Q: What does r2SCAN give for CoTaP in Pnma?
A: The ΔEf is -0.80 eV per atom.